Computed values

Q: What does HSE06-D3(BJ) give for the band of the rock of CH3 bonded to Si (the highest in wavenumber of 3 such; 3 modes per cell) at the reacting site after the step O-H* + SiMe3(NMe2) → O-SiMe3* + HNMe2 on (10-10) surface of α-quartz SiO2 bearing 7.6 vicinal silanols per nm² (1.3 nm² cell) (remark: such values missed their lab check in r2SCAN+rVV10; the product may have lower forms)?
A: The intensity-weighted average harmonic wavenumber is 871 cm-1.

Q: What does r2SCAN on HSE06 geometries give for Y_Sn in tetragonal rutile SnO2 (charge +1, spin 1, about C2v symmetry, nucleus: Sn with 6 O at 2.06 to 2.07 Å, 3.7 Å from the atom with the most spin, mean of 2 alike) (remark: the isotropic part lacks core polarization)?
A: The Fermi contact term of the ¹¹⁹Sn hyperfine interaction is 12.0 MHz and the anisotropic ¹¹⁹Sn hyperfine coupling constant b (A∥ = a + 2b) is -0.22 MHz.